Compound; System; Theory; Remark; Energy relative to the polar o-phase (Pca2_1) [meV per formula unit]
Zn-doped tetragonal (P42/nmc) Hf0.5Zr0.5O2 with Zn on 6.25% of cation sites and compensating vacancies on 3.12% of O sites; fully relaxed, single Hf15Zr15Zn2O62 SQS; r²SCAN; the same calculation in r2SCAN+rVV10 missed its lab check; 9.7
antipolar orthorhombic (Pbca) ZrO2 with Gd on 6.25% of the cation sites, Sc on 6.25% of the cation sites and compensating vacancies on 3.12% of the O sites; stress-free, one quasi-random Zr28Gd2Sc2O62 cell; HSE06 on r2SCAN+rVV10 geometries; "not checked against measurements; a more distorted form of the stress-free polar phase is lower"; -1.3
monoclinic P21/c ZrO2 with 3.12% cation-site Mn doping and 1.56% of O sites vacant for charge compensation; fully relaxed, single Zr31MnO63 SQS; PBEsol; not checked against measurements; -47.8
non-polar orthorhombic (Pbcn) ZrO2 with Sc on 6.25% of the cation sites and F on 3.12% of the anion sites; stress-free, one quasi-random Zr30Sc2O62F2 cell; r2SCAN+rVV10; not checked against measurements; 113.4
tetragonal (P42/nmc) Hf0.5Zr0.5O2 with S on 3.12% of the anion sites; fully relaxed, single Hf16Zr16O62S2 SQS; LDA; "the same calculation in r2SCAN+rVV10 missed its lab check; the tetragonal cell is distorted, and is tetragonal only on average"; 46.9
non-polar orthorhombic (Pbcn) Hf0.5Zr0.5O2 with Sc on 6.25% of the cation sites, compensating vacancies on 1.56% of the O sites and uncompensated vacancies on 1.56% of the O sites; fully relaxed, single Hf15Zr15Sc2O62 SQS; HSE06 on r2SCAN+rVV10 geometries; "not checked against measurements; an electronic state is unsure"; 56.0
antipolar orthorhombic (Pbca) Hf0.5Zr0.5O2 with Al on 6.25% of the cation sites, compensating vacancies on 1.56% of the O sites and uncompensated vacancies on 1.56% of the O sites; stress-free, one quasi-random Hf15Zr15Al2O62 cell; HSE06 on r2SCAN+rVV10 geometries; not checked against measurements; 15.0
t-Hf0.5Zr0.5O2 (space group P42/nmc) co-doped with 12.5% Al and 6.25% Ce on cation sites plus 3.12% compensating V_O per O site; fully relaxed, single Hf13Zr13Al4Ce2O62 SQS; r2SCAN+rVV10; "this method missed its lab check; the tetragonal cell is distorted, and is tetragonal only on average"; -52.3